Computed values

hexagonal CaNiO$_{3}$ (calcium nickel oxide) in P6$_{3}$/mmc
functional: r²SCAN+U shifted to the HSE06 gap
refractive index at 589 nm (across c): 2.58
refractive index at 589 nm (along c): 2.87

cubic Pd$_{2}$NiGa intermetallic in Fm$\bar{3}$m
functional: r²SCAN
permittivity at 633 nm (ε1): 1.4
permittivity at 633 nm (ε2): 12

monoclinic O$_{9}$Se$_{3}$Zn in Cc
functional: r²SCAN
energy above hull: 70 meV/atom
cohesive energy: 3.40 eV/atom
density: 3.74 g/cm³

Ti6NbSb in Amm2
functional: r²SCAN
mean Bader charge (Ti): 0.46 e
mean Bader charge (Nb): -1.08 e
mean Bader charge (Sb): -1.67 e